We ran DFT-r2SCAN on B segregant at the N-terminated Cu(111)/TiN(111) coincidence interface (A = 0.66 nm² per solute, coincidence lattice of 4:3 surface meshes, azimuthal rotation 30°, TiN strained by -2.4% and -2.4%) (remark: not checked against measurements; an idealized interface, with no sites tried inside the TiN) and found that its free-surface segregation energy from an interstitial site in bulk Cu (negative if bound) (solute on the TiN fracture surface) is -3.58 eV.
We ran DFT-r2SCAN on B at the coincidence interface of Cu(111) with bcc Ta(110) (one solute atom per 0.78 nm², matched at 14:10 surface cells, rotated by 10.2°, Ta strained by 3.1% and -2.7%) (remark: not checked against measurements; an idealized interface, with no sites tried inside the Ta; the conductor would break within itself first) and found that its free-surface segregation energy from an interstitial site in bulk Cu (negative if bound) (solute on the Ta fracture surface) is -1.90 eV.
When O-segregated Cu(111)/Ti(0001) coincidence interface (solute coverage 1 atom per 0.66 nm², 4:3 coincidence cell, 30° rotation, Ti strained -0.6% and -0.6%) is calculated with DFT-r2SCAN (remark: not checked against measurements; an idealized interface, with no sites tried inside the Ti; the conductor would break within itself first), the free-surface segregation energy from an interstitial site in bulk Cu (negative if bound) (solute on the Ti fracture surface) is -6.06 eV.
We ran DFT-r2SCAN on O at the fcc Cu Σ7 (321)[-111] symmetric tilt GB (one solute per 0.96 nm² of boundary area) (remark: not checked against measurements) and found that its free-surface segregation energy from an interstitial site in bulk Cu (negative if bound) (solute at its most stable site on either fracture surface) is -2.06 eV.